{"formula": "Ti₈In", "sg": "I4/mmm, tetragonal", "xc": "PET-MAD-S 1.6 (machine-learned potential)", "lowest optical-branch frequency at the BZ center (negative for an imaginary mode) [cm-1]": 129.4}
{"formula": "Zr3Ir2AuAl3", "sg": "P-62m", "xc": "PBEsol", "lowest optical-branch frequency at the BZ center (negative for an imaginary mode) [cm-1]": 97.47}
{"formula": "BaNi₃", "sg": "P6₃/mmc, hexagonal", "xc": "PET-OMat-S (machine-learned potential)", "lowest optical-branch frequency at the BZ center (negative for an imaginary mode) [cm-1]": 33.32}
{"formula": "Fe₇Ni₃", "sg": "C2/m, monoclinic", "xc": "EAM (force field)", "lowest optical-branch frequency at the BZ center (negative for an imaginary mode) [cm-1]": 64.31}
{"formula": "Mg5La2Sc", "sg": "I4/mmm", "xc": "MACE-MPA-0 (machine-learned potential)", "lowest optical-branch frequency at the BZ center (negative for an imaginary mode) [cm-1]": 69.83}
{"formula": "Hf₄Ru₃Ir", "sg": "I4/mmm, tetragonal", "xc": "PBEsol", "lowest optical-branch frequency at the BZ center (negative for an imaginary mode) [cm-1]": 93.19}
{"formula": "PtPd₈As₂", "sg": "C2/m, monoclinic", "xc": "PBEsol", "lowest optical-branch frequency at the BZ center (negative for an imaginary mode) [cm-1]": 67.37}
{"formula": "Ga₂Al₃PAs₄", "sg": "Imm2, orthorhombic", "xc": "PBEsol", "lowest optical-branch frequency at the BZ center (negative for an imaginary mode) [cm-1]": 61.14}
{"formula": "RbSbTe₂", "sg": "R3m, rhombohedral", "xc": "PET-MAD-S 1.6 (machine-learned potential)", "lowest optical-branch frequency at the BZ center (negative for an imaginary mode) [cm-1]": 42.48}
{"formula": "Nb2Sn3S6Se4", "sg": "Cm", "xc": "MACE-MPA-0+D3(BJ) (machine-learned potential)", "lowest optical-branch frequency at the BZ center (negative for an imaginary mode) [cm-1]": -63.06}
{"formula": "Sr3Ca4Zn", "sg": "P4/mmm", "xc": "PET-MAD-S 1.6 (machine-learned potential)", "lowest optical-branch frequency at the BZ center (negative for an imaginary mode) [cm-1]": 34.90}
{"formula": "Co4Pd2Ni", "sg": "R3m", "xc": "EAM (force field)", "lowest optical-branch frequency at the BZ center (negative for an imaginary mode) [cm-1]": 51.26}
{"formula": "BaBiBO4", "sg": "C2/m", "xc": "PBEsol", "lowest optical-branch frequency at the BZ center (negative for an imaginary mode) [cm-1]": 45.58}
{"formula": "Ti₃PN", "sg": "Cmcm, orthorhombic", "xc": "PET-MAD-S 1.6 (machine-learned potential)", "lowest optical-branch frequency at the BZ center (negative for an imaginary mode) [cm-1]": 170.7}
{"formula": "NaAgF2", "sg": "C2/m", "xc": "SevenNet-l3i5 (machine-learned potential)", "lowest optical-branch frequency at the BZ center (negative for an imaginary mode) [cm-1]": 83.26}
{"formula": "Ga₂BiSbO₈", "sg": "Cmmm, orthorhombic", "xc": "SevenNet-0 (machine-learned potential)", "lowest optical-branch frequency at the BZ center (negative for an imaginary mode) [cm-1]": 90.81}